crystal  space group  theory  remark  result
La4Bi2SbAs  P2/m  r2SCAN+rVV10  -  normalized first moment of the occupied Bi 6p projected density of states about EF -1.51 eV; per-atom electron population of the occupied Sb(5s) states 1.5; normalized first moment of the occupied Sb 5s projected density of states about EF -8.61 eV; per-atom electron population of the occupied Sb(5p) states 3.7; normalized first moment of the occupied Sb 5p projected density of states about EF -1.81 eV; per-atom electron population of the occupied As(4s) states 1.6
Rb3KTl2Br6  C2/m  DFT-r2SCAN  -  r2SCAN band gap without spin-orbit coupling 4.07 eV
BaCu2P2S6  P-1  DFT-r2SCAN  -  r2SCAN band gap without spin-orbit coupling 2.05 eV
Eu5Re2O12  C2/m  DFT-r2SCAN  -  V/N 14 Å3/atom
SrIrAl  Pbcm  DFT-r2SCAN  -  V/N 22 Å3/atom
CrTiVTe4  Cm  DFT-r2SCAN  -  worst-axis resistivity scaling figure of merit ρ0 × λ 363 ×10⁻¹⁶ Ω m²; spin polarization of the current 98 %
CuInCr4Te8  F-43m  r2SCAN+rVV10  -  magnitude of the Cr spin magnetic moment with spin-orbit coupling 3.16 μ_B; total spin moment (SOC included) 12.06 μB per formula unit
Nb5Mo4Cu  P4/mmm  DFT-r2SCAN  -  V/N 16 Å3/atom
Ba2MgAu3Ge4  P-4m2  DFT-r2SCAN  -  reflectance at a wavelength of 450 nm 44 %; reflectance at a wavelength of 550 nm 43 %; reflectance at a wavelength of 633 nm 45 %; reflectance at a wavelength of 650 nm 47 %
GdYRu2Si4  Pm  DFT-r2SCAN  -  per-atom electron population of the occupied Gd(5d) states 2.3; normalized first moment of the occupied Gd 5d projected density of states about EF -2.68 eV; per-atom electron population of the occupied Gd(4f) states 7.0; normalized first moment of the occupied Gd 4f projected density of states about EF -5.27 eV; per-atom electron population of the occupied Y(4d) states 2.1; normalized first moment of the occupied Y 4d projected density of states about EF -2.60 eV
Sr2InReN4  P-1  DFT-r2SCAN  -  shear modulus μ 31.7 GPa; E 81.2 GPa; Poisson ratio 0.28; volumetric mass density 6.05 g/cm^3; B 56.8 GPa; universal anisotropy index A^U 0.72
Ca2Pt6BP  Pmmn  DFT-r2SCAN  -  formation energy -0.8 eV/atom
osmium tetrabromide (OsBr4)  Pbca  r2SCAN+rVV10  -  mean Bader atomic volume of osmium 15.5 Å3; mean Bader atomic volume of bromine 30.7 Å3
Er2ReC2  Pnma  DFT-r2SCAN  metallic, and in good metals electrons carry most of the heat  Pugh's ductility index (B/G) 1.63; P-wave velocity VP 4.70 km s⁻¹; vt 2.73 km s⁻¹; mean sound velocity vm 3.03 km s⁻¹; T_Debye 358 K; κ_min 0.89 W m⁻¹ K⁻¹
bismuth tetroxide (BiO2)  I41/amd  DFT-r2SCAN  -  average Bader charge of Bi 2.25 e; average Bader charge of O -1.13 e
Y3ZnAl  Cmcm  DFT-r2SCAN  -  shear modulus μ 38.1 GPa; E 93.8 GPa; Poisson ratio 0.23; volumetric mass density 4.70 g/cm^3; B 57.9 GPa; universal anisotropy index A^U 1.1
EuIrGe2  Cmcm  DFT-r2SCAN  -  Ir–Ge nearest-neighbor distance 2.40 Å; Eu–Ge nearest-neighbor distance 3.25 Å
Ag2SnAsTe4  P2/m  r2SCAN+rVV10  -  g(EF) 0.20 per eV per atom
lanthanum copper oxytelluride (LaCuOTe)  P4/nmm  r2SCAN + SOC  -  SOC-induced valence-band spin splitting 0.00 meV; spin-splitting parameter α of the valence band 0.00 eV Å; conduction-band spin splitting 0.00 meV; k-linear conduction-band spin-splitting coefficient 0.00 eV Å
Sr4Pd3Si  Pmm2  DFT-r2SCAN  -  unscreened plasma frequency 2.79 eV; rms Fermi velocity ⟨v_F²⟩^(1/2) 4.43 ×10⁵ m/s; interconnect figure of merit ρλ 31.5 ×10⁻¹⁶ Ω m²; lowest plasma frequency ωp 1.38 eV; maximum plasma energy ħω_p 3.87 eV; resistivity scaling figure of merit ρλ for the best axis 17.6 ×10⁻¹⁶ Ω m²
La2Au4Zn3Sn  P-4m2  DFT-r2SCAN  -  mean Bader atomic volume of lanthanum 22.9 Å3; mean Bader atomic volume of gold 25.8 Å3; mean Bader atomic volume of zinc 14.8 Å3; mean Bader atomic volume of tin 21.9 Å3
NaCoAsCl6  P312  r2SCAN+U shifted to the HSE06 gap  -  n⊥c (λ = 589 nm) 2.08; real part of the refractive index for E ∥ c at 589 nm 2.01
Sc5Ti3N8  R-3m  DFT-r2SCAN  -  hyperbolic bandwidth 0.00 eV; average imaginary part of the interband relative permittivity (800–2500 nm) 2.7
SrMg2Ni9  R-3m  DFT-r2SCAN  -  per-atom electron population of the occupied Ni(3d) states 8.9; normalized first moment of the occupied Ni 3d projected density of states about EF -1.85 eV
Cu7Al  Fm-3m  DFT-r2SCAN  -  orbital-resolved DOS at EF for Cu 3d (eV⁻¹ per Cu atom) 0.090; orbital-resolved DOS at EF for Al 3p (eV⁻¹ per Al atom) 0.44
Cs3PdCl5  P4/mbm  r2SCAN+rVV10  -  Pd–Cl nearest-neighbor distance 2.31 Å; Cs–Cl nearest-neighbor distance 3.32 Å
NiPd4  R-3m  r2SCAN + SOC  -  magnetocrystalline anisotropy constant 0.92 MJ/m³; E_MCA 0.41 meV per magnetic atom; magnetic anisotropy field HK 6.4 T; hardness parameter κ 2.95; theoretical maximum energy product 26 kJ/m³; magnetization due to electron spin 0.36 T
LaRu3Ga2  P6/mmm  DFT-r2SCAN  -  Ru–Ga nearest-neighbor distance 2.57 Å; La–Ga nearest-neighbor distance 3.18 Å
perovskite NaCoF3  -  r2SCAN+U  -  per-atom electron population of the occupied Co(3d) states 7.1; DOS-weighted average of E − E_VBM over occupied Co 3d states -2.23 eV; per-atom electron population of the occupied F(2p) states 5.8; DOS-weighted average of E − E_VBM over occupied F 2p states -3.96 eV
NiGa2  I4/mmm  DFT-r2SCAN  -  C11 209 GPa; C12 62.5 GPa; C13 89.6 GPa; C33 212 GPa; C44 75.0 GPa; C66 44.1 GPa
Ta3Nb4W  P4/mmm  DFT-r2SCAN  -  Fermi-level DOS including spin-orbit effects 1.19 per eV per atom; spin-orbit-corrected cohesive energy E_coh 6.94 eV/atom
cesium copper tribromide (CsCuBr3)  C2221  r2SCAN+rVV10  -  C44 10.5 GPa; C55 9.7 GPa; C66 12.7 GPa